- Al2O3 (R3m), +1.5% biaxial strain in the (0001) plane, other dimensions held: r²SCAN mean nearest-neighbour (NN) spacing 1.880 Å, shortest Al nearest-neighbour distance 1.760 Å, largest Al–ligand distance in the first coordination shell 2.007 Å
- Ag-Cu-In-Sn compound Ag4CuInSn2 (Pm), -3% equibiaxial strain in (010), other strain components zero: r²SCAN (remark: doubtful) energy relative to the unstrained structure 19.72 meV atom⁻¹
- W-Cu compound WCu (R-3m): PBEsol atomic volume 13.9 Å^3/atom
- ZrSn2S6 (zirconium tin sulfide) (C2/m), under biaxial strain of -1.5% in the (001) plane: HSE06@PBE calculated bandgap energy 1.74 eV
- CaTi2S4 (Imma): LDA (remark: doubtful: it includes the strain energy of another functional's geometry) relative energy E_rel (reference: P2/m structure) 239.0 meV atom⁻¹
- ordered Hg0.5Mg0.5S (P3m1), +1% axial strain in the [0001] direction: PBE atomic volume 25.1 Å^3/atom
- AuBO2 (P3m1): r²SCAN formation energy -0.93 eV atom⁻¹
- GeO2 (C2221), -2% biaxial strain in the (001) plane: PBE (remark: doubtful) hole effective mass (harmonic mean over directions) 3.970 m_0
- ScTaN2 (scandium tantalum nitride) (P63/mmc), +2.25% shear, axes [11-20] and [0001]: PBE density of states within about 0.2 eV of the Fermi energy 0.016 states/eV per atom, energy relative to the unstrained structure 3.303 meV atom⁻¹, stress in shear 4.318 GPa
- H2CdGeO4 (Pm): PBEsol B_0 137 GPa
- LaRu2P2 (I4/mmm): r²SCAN density of states within about 0.2 eV of the Fermi energy 0.455 states/eV per atom
- aluminium nitride, -1.5% axial strain in the [11-20] direction: GW (G0W0 from PBE) calculated bandgap energy 5.90 eV [expt.: unstrained AlN (2H, P63mc): band gap 6.2 eV (300 K)]
- CsNa2CoF5 (cesium sodium cobalt fluoride) (P4/mbm): PBE+U a 6.993 Å, cell length c 6.059 Å
- Sc3InAlN5 (R3m), +2% biaxial strain in the (0001) plane: PBEsol atomic volume 11.2 Å^3/atom
- FeNiB2 (Pmc21), -0.8% uniaxial strain along [010]: PBEsol energy relative to the unstrained structure 0.623 meV atom⁻¹, uniaxial stress (tension positive) -3.235 GPa
- ordered Zr0.5Ti0.5Si (Pmn21), -4.5% axial strain in the [010] direction: PET-OMAD-S (machine-learned potential) atomic volume 15.6 Å^3/atom
- aluminium: r²SCAN density of states within about 0.2 eV of the Fermi energy 0.349 states/eV per atom, mean Fermi velocity ⟨v_F⟩ 15.43 10⁵ m/s, shear modulus (VRH average) 44.89 GPa, aggregate Young's modulus Y (VRH) 115.8 GPa, single-crystal elastic constant C11 143.8 GPa, single-crystal elastic constant C12 65.94 GPa [expt.: shear modulus 26.2 GPa (high purity, annealed), Young's modulus 68.9 GPa (fcc, 298 K), C11 108 GPa (fcc), C12 60.7 GPa (fcc, single crystal)]
- B2NP (R3m), under biaxial strain of +2% in the (0001) plane: LDA (remark: without LO-TO splitting) highest-frequency Γ mode without LO–TO splitting 1019 1/cm
- Fe-Co-Pt compound Fe4Co3Pt (Cmmm), -1% axial strain in the [010] direction: EAM (force field) atomic volume 11.4 Å^3/atom
- Mg-Ag-Cd-Sn compound MgAgCdSn (F-43m): PET-OMAD-S (machine-learned potential) single-crystal elastic constant C11 44.10 GPa, single-crystal elastic constant C12 69.18 GPa, single-crystal elastic constant C44 3.86 GPa
- AlBa2NbO6 (P4/mmm): MACE-MPA-0 (machine-learned potential) single-crystal elastic constant C44 107.4 GPa
- ordered Hf0.5Ti0.5O2 (I-4m2), under biaxial strain of -1% in the (001) plane: PBE+U calculated bandgap energy 2.60 eV [expt.: Hf0.5Ti0.5O2 (orthorhombic, Pbcn): optical gap 3.42 eV (film, annealed, indirect allowed transition, XPS Hf:Ti 0.38:0.62, optical absorption)]
- Zr4V4W3Re (C2/m): PBE calculated bandgap energy 0.00 eV
- In2AsN (P-4m2), -1% biaxial strain in the (001) plane: r²SCAN (remark: doubtful) density of states within about 0.2 eV of the Fermi energy 0.111 states/eV per atom
- Ag-Cu-Sn compound Ag5CuSn2 (Pmm2): PBEsol largest Sn–ligand distance in the first coordination shell 2.988 Å
- B1 cadmium monoxide: PBEsol speed of sound (longitudinal, polycrystalline) 5.063 km/s, S-wave velocity of the polycrystalline material 2.419 km/s, Debye temperature (elastic) 345.6 K [expt.: Debye temperature 415 K (cubic)]
- SnTa4C3Ge2 (P3m1): PET-MAD-S 1.6 (machine-learned potential) (remark: doubtful: it relaxed to a cell whose proportions differ from the given one's by over 8%) single-crystal elastic constant C44 23.35 GPa
- TiSnPt2S8 (titanium tin platinum sulfide) (C2/m), under biaxial strain of +2.4% in the (001) plane: GFN1-xTB (tight binding) (remark: doubtful: it relaxed to a cell whose proportions differ from the given one's by over 8%) electron effective mass m* 1.06 m_0
- SrCaCd4As4 (C2/m): r²SCAN D_calc 5.809 g/cc, mean nearest-neighbour (NN) spacing 2.791 Å, a 16.55 Å, b-axis lattice constant 4.447 Å, cell length c 7.693 Å, β (conventional cell) 117.7 °
- Sc2GeSiO7 (Cm), in the Y2GeSiO7 lattice: PBEsol mean nearest-neighbour (NN) spacing 1.798 Å, ⟨d_NN⟩ (Sc site, 6-fold coordination) 2.223 Å
- Pt-In compound PtIn4 (Im-3m): SevenNet-0 (machine-learned potential) shear modulus (VRH average) 8.18 GPa, aggregate Young's modulus Y (VRH) 23.59 GPa, single-crystal elastic constant C11 79.30 GPa, single-crystal elastic constant C12 62.97 GPa, single-crystal elastic constant C44 8.19 GPa, Poisson's ratio (Voigt–Reuss–Hill average) 0.443
- BaCo2As2 (I4/mmm), +1.5% biaxial strain in the (001) plane: MACE-MPA-0 (machine-learned potential) atomic volume 20.3 Å^3/atom